Simulation summary

1. Ni3Sn [Pmmn]: DFT (r2SCAN) NN Ni–Ni separation 2.51 Å, Ni–Sn nearest-neighbor distance 2.59 Å
2. BaCu3Ga2 [Cmcm]: DFT (r2SCAN) Cu–Ga nearest-neighbor distance 2.50 Å, Ba–Cu nearest-neighbor distance 3.25 Å
3. LaMg2Rh2 [P4/mbm]: DFT (r2SCAN) Mg–Rh nearest-neighbor distance 2.74 Å, La–Rh nearest-neighbor distance 2.87 Å
4. trigonal BiCrPoO₆ [P3̄1c]: DFT (r2SCAN) Cr–O nearest-neighbor distance 1.95 Å, Po–O nearest-neighbor distance 2.09 Å, Bi–O nearest-neighbor distance 2.38 Å
5. KPuO2 [R-3m]: r2SCAN+U Pu–O nearest-neighbor distance 2.40 Å, K–O nearest-neighbor distance 2.83 Å
6. SrRh6P4 [P-6m2]: DFT (r2SCAN) Rh–P nearest-neighbor distance 2.39 Å, Sr–P nearest-neighbor distance 2.98 Å
7. tetragonal Ti₂CrRu [P4/mmm]: DFT (r2SCAN) Ti–Ru nearest-neighbor distance 2.65 Å, Ti–Cr nearest-neighbor distance 2.67 Å
8. orthorhombic FePd₅Pt₆ [Immm]: DFT (r2SCAN) Pd–Pt nearest-neighbor distance 2.70 Å, Fe–Pt nearest-neighbor distance 2.71 Å, NN Pd–Pd separation 2.73 Å
9. orthorhombic Zr₅Ru₆Sb [Immm]: DFT (r2SCAN) Zr–Ru nearest-neighbor distance 2.78 Å, Ru–Sb nearest-neighbor distance 2.81 Å
10. monoclinic NaSrBeF₅ [C2/c]: DFT (r2SCAN) Be–F nearest-neighbor distance 1.54 Å, Na–F nearest-neighbor distance 2.05 Å, Sr–F nearest-neighbor distance 2.26 Å
11. Ti2Ge [I4/mmm]: DFT (r2SCAN) NN Ti–Ti separation 2.61 Å, Ti–Ge nearest-neighbor distance 2.63 Å
12. orthorhombic Na₃IrO₄ [Cmmm]: DFT (r2SCAN) Ir–O nearest-neighbor distance 1.90 Å, Na–O nearest-neighbor distance 2.29 Å
13. monoclinic As₃Se₄ [C2/m]: r2SCAN+rVV10 As–Se nearest-neighbor distance 2.39 Å
14. monoclinic Sc₃CoSn₃ [C2/m]: DFT (r2SCAN) Co–Sn nearest-neighbor distance 2.52 Å, Sc–Sn nearest-neighbor distance 2.87 Å, Sc–Co nearest-neighbor distance 2.88 Å
15. orthorhombic RbMgInO₃ [Cmcm]: DFT (r2SCAN) Mg–O nearest-neighbor distance 1.94 Å, In–O nearest-neighbor distance 2.03 Å, Rb–O nearest-neighbor distance 2.85 Å
16. tetragonal SrTe₃ [P4/mmm]: r2SCAN+rVV10 Sr–Te nearest-neighbor distance 3.25 Å, NN Te–Te separation 3.25 Å
17. orthorhombic Y₃AuN [Cmcm]: DFT (r2SCAN) Y–N nearest-neighbor distance 2.45 Å, Y–Au nearest-neighbor distance 3.00 Å
18. Y2ScZrBi4 [P2/m]: r2SCAN+rVV10 Sc–Bi nearest-neighbor distance 3.00 Å, Zr–Bi nearest-neighbor distance 3.01 Å, Y–Bi nearest-neighbor distance 3.11 Å
19. tetragonal NiPd₉Zn₂ [P4/mmm]: DFT (r2SCAN) Ni–Pd nearest-neighbor distance 2.69 Å, NN Pd–Pd separation 2.69 Å, Pd–Zn nearest-neighbor distance 2.73 Å
20. orthorhombic Ni₆Pt₅Cu [Immm]: DFT (r2SCAN) Ni–Pt nearest-neighbor distance 2.55 Å, Ni–Cu nearest-neighbor distance 2.59 Å
21. orthorhombic La₃Ag₂Ga₃ [Cmcm]: DFT (r2SCAN) NN Ga–Ga separation 2.53 Å, Ag–Ga nearest-neighbor distance 2.70 Å, La–Ga nearest-neighbor distance 3.16 Å, La–Ag nearest-neighbor distance 3.19 Å
22. monoclinic Zr₂CoGa₃ [Cm]: DFT (r2SCAN) Co–Ga nearest-neighbor distance 2.38 Å, NN Ga–Ga separation 2.49 Å, Zr–Co nearest-neighbor distance 2.84 Å, Zr–Ga nearest-neighbor distance 2.85 Å
23. monoclinic Mg₇Zn₃ [C2/m]: DFT (r2SCAN) Mg–Zn nearest-neighbor distance 2.73 Å
24. CrFe2Ni6 [Fmmm]: DFT (r2SCAN) NN Ni–Ni separation 2.45 Å, Fe–Ni nearest-neighbor distance 2.49 Å, Cr–Fe nearest-neighbor distance 2.50 Å